At the r2SCAN+rVV10//rev-vdW-DF2 level, the reaction HCOOH* → HCO* + OH* on Rh(111) precovered with 3.0 PF3 per nm² (1.01 nm² cell) (remark: not checked against measurements; the slab's lower magnetic state isn't used) shows a reaction energy (each species adsorbed separately) of -0.16 eV.
According to r2SCAN+rVV10//rev-vdW-DF2, bond scission in CH₃OH* to give CH₃* and OH* on Ir(111) with a pre-existing CO adlayer of density 3.9 nm⁻² (supercell area of 1.03 nm²) (remark: not checked against measurements) has a reaction energy (each species adsorbed separately) of 0.01 eV.
At the rev-vdW-DF2//r2SCAN+rVV10 level, the etch step (*O)3SiF + ClF3(g) → (*O)2SiF2 + *OClF2 (ClF3 breaking the Si-O back bond) on α-cristobalite SiO2(101) with 4.9 F per nm² (1.63 nm² cell) (remark: not checked against measurements) shows a reaction energy (from the separated reactants to the product, at the best site found) of -0.08 eV.
At the RPBE//rev-vdW-DF2 level, the bond-breaking step that turns adsorbed Hf(NH₂)F₄ into adsorbed Hf(NH)F₄ plus hydrogen adatom on Hf/N-terminated HfN(100) (remark: this method puts whole depositions too far uphill) shows a reaction energy (each species adsorbed separately) of -0.41 eV.
According to rev-vdW-DF2, the reaction cyclo[CCCHCHCHCH]* → CHCHCHCCCH* on Si-terminated hexagonal MoSi2(10-11) (remark: not checked against measurements) has a reaction energy (each species adsorbed separately) of 0.66 eV.
According to RPBE//rev-vdW-DF2, CH₃OH* → CH₃O* + H* on Ru(0001) precovered with 1.3 cod nm⁻² (1.59 nm² cell, cod: 1,5-cyclooctadiene) (remark: not checked against measurements) has a reaction energy (each species adsorbed separately) of -0.39 eV.
At the optB88-vdW//rev-vdW-DF2 level, the reaction AlH(CH3)Cl* → Al(CH3)Cl* + H* on Al/Ru-terminated RuAl(110) (remark: this method puts whole depositions too far uphill) shows a reaction energy (each species adsorbed separately) of 0.05 eV.